{"formula": "beta-Ga2O3", "sg": "C2/m, No. 12", "case": "sulfur–lithium complex (S_O–Li_Ga), charge -1, spin 1/2, on the Ga site with 4 O at a mean 1.84 Å and the O site with 3 Ga at a mean 1.91 Å, about Cs symmetry, nucleus: O with 4 Ga at 1.87 to 2.09 Å, 3.03 Å from the atom with the most spin, mean of 2 alike", "xc": "r²SCAN on HSE06 geometries", "remark": "this charge is never the stable one; in a test radical the isotropic part was over 25% off the all-electron value", "isotropic ¹⁷O hyperfine coupling a [MHz]": -7.21, "axial ¹⁷O hyperfine coupling b (A∥ = a + 2b) [MHz]": -4.26}
{"formula": "Al substituting for Co at the coincidence interface of B20 CoSi(001) with Ti-terminated TiN(111)", "case": "substituting for Co 1.8 Å from the interface plane, one solute atom per 1.15 nm², matched at 6:15 surface cells, rotated by 0°, TiN strained by 1.5% and -2.4%", "xc": "DFT (r2SCAN)", "remark": "not checked against measurements; an idealized interface, with no sites tried inside the TiN; r2SCAN probably overstates its magnetism; the host has moments that may be an artifact; the interface was relaxed in a higher electronic state", "segregation energy from a substitutional site in bulk CoSi (negative if bound) [eV]": -0.59}
{"formula": "free-standing (010) slab of antipolar orthorhombic (Pbca) HfO2 with 5 cation layers", "case": "indexed on a 10.0 × 5.2 × 5.0 Å cell, bare", "xc": "one-shot HSE06 on r²SCAN+rVV10 orbitals and geometries", "remark": "not checked against measurements; it may have no barrier to the lower form; only metastable", "surface energy (mean of both faces) [J/m2]": 1.77, "energy relative to the bulk monoclinic (P21/c) phase [meV per cation]": 611.2}
{"formula": "aqueous Si-N acid hydrolysis of Si(OH)3-NHSiH3 (SiN cluster model) with H3O⁺", "case": "4 further explicit waters, etchant at 1 mol/L, associative path", "xc": "ωB97M-V/C-PCM//B3LYP-D4", "remark": "this method missed its lab check", "Gibbs energy of the reactant complex relative to the separated reactants (25 °C) [kJ/mol]": 10.7, "Gibbs energy of the first transition state relative to the separated reactants (Si-O forms, 25 °C) [kJ/mol]": 25.1, "Gibbs energy of the first intermediate relative to the separated reactants (adduct, 25 °C) [kJ/mol]": 5.1, "Gibbs energy of the second intermediate relative to the separated reactants (adduct, 25 °C) [kJ/mol]": 28.2, "Gibbs energy of the third transition state relative to the separated reactants (Si-N breaks, 25 °C) [kJ/mol]": 33.1, "Gibbs energy of the product complex relative to the separated reactants (25 °C) [kJ/mol]": -46.5}
{"formula": "interstitial H in non-crystalline Sn-Zn oxide of metal ratio Sn:Zn = 1:1", "xc": "DFT (r2SCAN)", "remark": "a learned potential made the glass; not checked against measurements", "standard deviation over sites of the lowest single-hop barrier (charge +1, the proton moves to another O) [eV]": 0.22}
{"formula": "bare cubic TaN(100), distorted", "case": "reaction MoO2Cl* → MoO2* + Cl* (further dissociation; following MoO2Cl2 → MoO2Cl* + Cl*; the grafted Mo is bonded to one N and one Ta of the surface), 1.54 nm² cell", "xc": "r²SCAN+rVV10", "remark": "not checked against measurements; a higher saddle may lie on the way; its electronic state is in doubt; other bonds change too; the forward barrier counts from a state in which a bond has already changed; the ideal slab's distortion is peculiar to this cell; the saddle covers only a later part of the step; the saddle may be that of another motion; the starting surface has a lower form", "activation barrier (from the start of the path) [eV]": 0.02}
{"formula": "(10-14) surface of MnCl2", "case": "reaction Mn(PEt3)* + 2 Cl* → Mn vacancy + MnCl2(PEt3)(g) at a top Mn atom (originally bonded to 5 Cl), 1.58 nm² cell", "xc": "RPBE//r²SCAN+rVV10", "remark": "not checked against measurements", "desorption energy of the etch product [eV]": 0.61}
{"formula": "polar orthorhombic (Pca21) Hf0.5Zr0.5O2 with Ba on 3.12% of the cation sites and compensating vacancies on 1.56% of the O sites", "case": "(111) film at +3% biaxial strain, one quasi-random Zr16Hf15BaO63 cell, uniform polarization reversal with oxygen crossing the cation planes, through Pbcm", "xc": "DFT (PBEsol)", "remark": "not checked against measurements", "switching barrier [meV per formula unit]": 160.8, "energy of the reversed state relative to the start, with the dopants left in place [meV per formula unit]": 0.9, "spontaneous polarization (half the charge switched along c) [μC/cm²]": 72.2}
{"formula": "Zr2Si", "sg": "I4/mcm, No. 140", "case": "random distribution of Zr on the Si sublattice, 6.2 per 100 lattice sites, or 19% of the Si sites", "xc": "DFT (PBEsol)", "density [g/cm³]": 6.30, "volume change from the perfect crystal with as many sites (uncertain by 0.5 points or more) [%]": 3.4}
{"formula": "HfZrO4", "sg": "Pc, No. 7", "case": "tungsten–nitrogen complex (W_Hf–N_O), polar orthorhombic phase, Hf and Zr in alternate (001) planes, charge 0, spin 1/2, on the O site with 2 Hf and 1 Zr at a mean 2.11 Å, about C1 symmetry, nucleus: O with 1 W at 2.09 Å, 2 Zr at 2.14 to 2.28 Å and 1 Hf at 2.38 Å, 2.09 Å from the atom with the most spin", "xc": "hybrid DFT (HSE06)", "principal ¹⁷O hyperfine value (smallest in size) [MHz]": 2.15, "principal ¹⁷O hyperfine value (middle in size) [MHz]": 3.71, "principal ¹⁷O hyperfine value (largest in size) [MHz]": -9.63, "core-polarization part of the isotropic ¹⁷O hyperfine coupling [MHz]": 1.58}
{"formula": "wurtzite ZnO", "sg": "P63mc", "case": "Al on Zn's site next to Mg on Zn's site, charge +1, Cs symmetry, local vibrational mode: the 8th highest of 9, in a phonon gap", "xc": "DFT (r2SCAN)", "share of the mode's kinetic energy (on an O 1.95 Å from the defect's Mg)": 0.02, "angle of the motion from the c axis (for the defect's Al) [degrees]": 86}
{"formula": "the aqueous cleavage of the Si-O bond of Si(OSiH3)F2-OSiH3 (a cluster model of SiO2) by acid hydrolysis with H3O⁺", "case": "no further explicit waters, etchant at 1 mol/L, associative path", "xc": "PBE0-D3(BJ)/SMD//B3LYP-D4", "remark": "this method missed its lab check; a structure keeps a stray imaginary mode; with so few waters the separated reactants lie too high, so the etchant seems too reactive", "Gibbs energy of the reactant complex relative to the separated reactants (25 °C) [kJ/mol]": 27.6}
{"formula": "hydroxylated α-Al2O3(0001) (15.3 bridging OH/nm²)", "case": "C atom (bonded to 3 H and N; one of 6 alike) of intact adsorbed Ta(NtBu)(NMe2)3, coverage 0.73 per nm²", "xc": "HSE06 ΔSCF on r²SCAN+rVV10 geometries", "remark": "not checked against measurements", "core-level C 1s binding-energy shift (relative to C bonded to 3 H and N in gaseous Ta(NtBu)(NMe2)3, a mean over 6 such atoms) [eV]": -1.22}
{"formula": "pristine copper (111) substrate", "case": "C atom (in a molecule with no bond to the surface; bonded to 3 H and C) of intact adsorbed Si(nPr)Cl3, coverage 1.14 per nm²", "xc": "RPBE ΔSCF on r²SCAN+rVV10 geometries", "remark": "not checked against measurements; at best metastable, as a reacted form is lower", "core-level C 1s binding-energy shift (relative to C bonded to 3 H and C in gaseous Si(nPr)Cl3, after adding the adsorbate-free surface's work function) [eV]": -1.56}
{"formula": "amorphous GaZnO_x (Ga/Zn = 5/1)", "case": "O atom (neighbours Ga at 1.82 Å (which has 3 O), Ga at 1.82 Å (4 O), Zn at 2.17 Å (4 O); 2.9 Å from the defect) at an O vacancy with one H 2.3 Å away (charge 0; as H on metal; the missing O was bonded to 3 Ga; the metals nearest to the vacant site are Ga at 1.8 Å, Ga at 2.0 Å, Ga at 2.2 Å, Ga at 3.1 Å and Zn at 3.4 Å)", "xc": "DFT (r2SCAN)", "remark": "a learned potential made the glass; this form is never the stable one in HSE06", "net s spin on the atom (in its PAW sphere) [electrons]": 0.004, "net p spin on the atom (in its PAW sphere) [electrons]": 0.057}
{"formula": "m-ZrO2", "case": "vacancy–calcium complex (v_O–Ca_Zr), charge +1, spin 1/2, on the O site with 3 Zr at a mean 2.09 Å, about C1 symmetry, nucleus: O with 3 Zr at 2.03 to 2.17 Å, 2.96 Å from the atom with the most spin", "xc": "hybrid DFT (HSE06)", "remark": "this charge is never the stable one", "net p spin on the atom (in its PAW sphere) [electrons]": 0.018}